DFT results

- amorphous In-Ga-O with In:Ga = 1:2, Ga atom (bonded to 4 O; 3.67 Å from the defect) at interstitial H (charge -1; as H on metal; nearest metals Ga at 1.5 Å, In at 2.7 Å, Ga at 2.8 Å, Ga at 3.5 Å and Ga at 3.6 Å): LAK on r2SCAN geometries (remark: such values missed their lab check; a learned potential made the glass; usually not the lowest form at this charge; includes a lasting rearrangement of the glass) C_Q (e²qQ/h) of ⁷¹Ga -14.4 MHz
- amorphous Ga-Zn-O with Ga:Zn = 1:1, Ga atom (bonded to 4 O; 3.82 Å from the defect) at interstitial H (charge +1; as a hydroxyl; nearest metals Ga at 2.4 Å, Ga at 2.4 Å, Zn at 2.5 Å, Zn at 2.6 Å and Zn at 2.9 Å): LAK on r2SCAN geometries (remark: such values missed their lab check; a learned potential made the glass) C_Q (e²qQ/h) of ⁷¹Ga 22.7 MHz
- amorphous Ga-Zn-O with Ga:Zn = 5:1, Ga atom (bonded to 4 O; 2.79 Å from the defect) at an O vacancy (charge +2; the missing O was bonded to 3 Ga; nearest metals Ga at 1.9 Å, Ga at 2.6 Å, Ga at 2.8 Å, Ga at 3.0 Å and Ga at 3.0 Å): r²SCAN (remark: such values missed their lab check; a learned potential made the glass; includes a lasting rearrangement of the glass) C_Q (e²qQ/h) of ⁷¹Ga 17.9 MHz, quadrupolar asymmetry parameter η<sub>Q</sub> 0.70
- amorphous Ga-Zn oxide (Ga:Zn = 2:1), Ga atom (bonded to 5 O; 3.51 Å from the defect) at an O vacancy holding two H (charge +2; as one H on metal and a hydroxyl; the missing O was bonded to 2 Ga and 1 Zn; nearest metals Ga at 1.7 Å, Zn at 2.0 Å, Ga at 2.5 Å, Zn at 2.9 Å and Ga at 3.1 Å): HSE06 on r2SCAN geometries (remark: such values missed their lab check; a learned potential made the glass; includes a lasting rearrangement of the glass) C_Q (e²qQ/h) of ⁷¹Ga -14.1 MHz
- a-InGaZnO (In:Ga:Zn = 1:4:1), Ga atom (neighbours O at 1.82, 1.87 and 1.94 Å; H at 1.57 Å; nearest metal Ga at 3.14 Å; 1.57 Å from the defect) at an O vacancy holding two H (charge +2; as one H on metal and a hydroxyl; the missing O was bonded to 2 Ga and 1 Zn; nearest metals Ga at 1.9 Å, Ga at 2.2 Å, Zn at 2.6 Å, Ga at 3.0 Å and Ga at 3.6 Å): r²SCAN (remark: such values missed their lab check; a learned potential made the glass; the sign means little, as η is near 1) C_Q (e²qQ/h) of ⁷¹Ga -23.1 MHz, quadrupolar asymmetry parameter η<sub>Q</sub> 0.90
- a-InGaZnO (In:Ga:Zn = 1:3:6), Ga atom (bonded to 4 O; 3.58 Å from the defect) at an O vacancy holding one H (charge +1; as H on metal; the missing O was bonded to 1 Ga and 3 Zn; nearest metals Ga at 1.7 Å, Zn at 2.0 Å, Zn at 2.1 Å, Zn at 2.6 Å and Zn at 3.4 Å): HSE06 on r2SCAN geometries (remark: such values missed their lab check; a learned potential made the glass; the sign means little, as η is near 1) C_Q (e²qQ/h) of ⁷¹Ga -20.2 MHz
- Ga<sub>2</sub>O<sub>3</sub> (amorphous), Ga atom (bonded to 4 O; to 5 O without the defect; 2.05 Å from the defect) at an O vacancy (charge 0; the missing O was bonded to 3 Ga; nearest metals Ga at 1.5 Å, Ga at 1.6 Å, Ga at 2.1 Å, Ga at 3.2 Å and Ga at 3.4 Å): LAK on r2SCAN geometries (remark: such values missed their lab check; a learned potential made the glass) C_Q (e²qQ/h) of ⁷¹Ga 25.6 MHz
- a-InGaZnO (In:Ga:Zn = 4:1:1), Ga atom (bonded to 4 O; 2.99 Å from the defect) at an O vacancy holding two H (charge +2; as one H on metal and a hydroxyl; the missing O was bonded to 4 In; nearest metals In at 2.1 Å, In at 2.3 Å, In at 2.5 Å, In at 2.6 Å and Ga at 3.3 Å): LAK on r2SCAN geometries (remark: such values missed their lab check; a learned potential made the glass) C_Q (e²qQ/h) of ⁷¹Ga 11.9 MHz
- amorphous In-Ga-O with In:Ga = 2:1, Ga atom (bonded to 4 O; 3.05 Å from the defect) at an O vacancy with one H 4.4 Å away (charge +1; as H on metal; the missing O was bonded to 1 In and 2 Ga; the metals nearest to the vacant site are Ga at 2.1 Å, Ga at 2.5 Å, In at 2.7 Å, In at 3.1 Å and Ga at 3.2 Å): HSE06 on r2SCAN geometries (remark: such values missed their lab check; a learned potential made the glass) C_Q (e²qQ/h) of ⁷¹Ga -7.6 MHz
- a-InGaZnO (In:Ga:Zn = 2:3:1), Ga atom (bonded to 5 O at 1.88 to 1.99 Å), defect-free, quenched sample 5: r2SCAN with semicore states (remark: such values missed their lab check; a learned potential made the glass) C_Q (e²qQ/h) of ⁷¹Ga 21.3 MHz
- amorphous In-Ga-O with In:Ga = 1:1, Ga atom (bonded to 4 O; 3.45 Å from the defect) at interstitial H (charge -1; as a hydroxyl; nearest metals Ga at 2.6 Å, In at 2.6 Å, In at 2.6 Å, Ga at 3.1 Å and In at 3.2 Å): LAK on r2SCAN geometries (remark: such values missed their lab check; a learned potential made the glass; it may ionize in a larger cell; metals trap two of the electrons, and in HSE06 such forms are almost never as stable as charge +1; includes a lasting rearrangement of the glass) C_Q (e²qQ/h) of ⁷¹Ga -11.8 MHz
- amorphous In-Ga-O with In:Ga = 3:1, Ga atom (bonded to 4 O; 3.59 Å from the defect) at an O vacancy holding one H (charge +1; as H on metal; the missing O was bonded to 3 In and 1 Ga; nearest metals Ga at 1.8 Å, In at 2.2 Å, In at 2.3 Å, In at 2.8 Å and Ga at 3.4 Å): HSE06 on r2SCAN geometries (remark: such values missed their lab check; a learned potential made the glass) C_Q (e²qQ/h) of ⁷¹Ga -9.1 MHz
- amorphous InGaZnO4 of low density (5.53 g/cm³), Ga atom (bonded to 4 O; 3.92 Å from the defect) at two interstitial H from a split H2 (charge 0; as one H on metal and a hydroxyl; the metals nearest to either H are Zn at 1.7 Å, Zn at 1.7 Å, Zn at 2.3 Å, Ga at 2.4 Å and Ga at 2.6 Å): HSE06 on r2SCAN geometries (remark: such values missed their lab check; a learned potential made the glass) C_Q (e²qQ/h) of ⁷¹Ga -15.1 MHz
- amorphous In-Ga-O with In:Ga = 1:5, Ga atom (bonded to 4 O; 3.30 Å from the defect) at an O vacancy (charge 0; the missing O was bonded to 1 In and 2 Ga; nearest metals Ga at 1.3 Å, Ga at 1.8 Å, In at 2.4 Å, Ga at 3.3 Å and Ga at 3.6 Å): LAK on r2SCAN geometries (remark: such values missed their lab check; a learned potential made the glass) C_Q (e²qQ/h) of ⁷¹Ga -19.6 MHz
- amorphous In-Ga-Zn oxide (In:Ga:Zn = 3:2:1), Ga atom (bonded to 5 O; 2.69 Å from the defect) at an O vacancy holding one H (charge +1; as H on metal; the missing O was bonded to 2 In, 1 Ga and 1 Zn; nearest metals In at 2.0 Å, In at 2.1 Å, Ga at 2.7 Å, Zn at 2.9 Å and Zn at 3.0 Å): r²SCAN (remark: such values missed their lab check; a learned potential made the glass) C_Q (e²qQ/h) of ⁷¹Ga -18.4 MHz, quadrupolar asymmetry parameter η<sub>Q</sub> 0.38
- a-InGaZnO (In:Ga:Zn = 1:3:2), Ga atom (bonded to 4 O; 3.44 Å from the defect) at interstitial H (charge +1; as a hydroxyl; nearest metals Ga at 2.4 Å, In at 2.5 Å, In at 2.5 Å, Zn at 2.7 Å and Ga at 2.9 Å): HSE06 on r2SCAN geometries (remark: such values missed their lab check; a learned potential made the glass) C_Q (e²qQ/h) of ⁷¹Ga -12.5 MHz
- amorphous Ga-Zn-O with Ga:Zn = 1:2, Ga atom (bonded to 4 O; 2.78 Å from the defect) at interstitial H (charge -1; as a hydroxyl; nearest metals Ga at 2.5 Å, Zn at 2.6 Å, Zn at 2.7 Å, Zn at 2.8 Å and Ga at 2.8 Å): HSE06 on r2SCAN geometries (remark: such values missed their lab check; a learned potential made the glass; metals trap two of the electrons, and in HSE06 such forms are almost never as stable as charge +1; the sign means little, as η is near 1) C_Q (e²qQ/h) of ⁷¹Ga 19.5 MHz
- a-InGaZnO (In:Ga:Zn = 1:2:1), Ga atom (bonded to 5 O at 1.88 to 2.01 Å), defect-free, quenched sample 5: r2SCAN with semicore states (remark: such values missed their lab check; a learned potential made the glass) C_Q (e²qQ/h) of ⁷¹Ga 21.8 MHz
- amorphous Ga-Zn-O with Ga:Zn = 1:5, Ga atom (neighbours O at 1.82, 1.87 and 1.89 Å; H at 1.61 Å; nearest metal Ga at 2.75 Å; 1.61 Å from the defect) at an O vacancy holding one H (charge +1; as H on metal; the missing O was bonded to 1 Ga and 3 Zn; nearest metals Ga at 1.8 Å, Zn at 2.1 Å, Zn at 2.6 Å, Zn at 2.8 Å and Ga at 3.2 Å): r²SCAN (remark: such values missed their lab check; a learned potential made the glass) C_Q (e²qQ/h) of ⁷¹Ga 18.2 MHz, quadrupolar asymmetry parameter η<sub>Q</sub> 0.20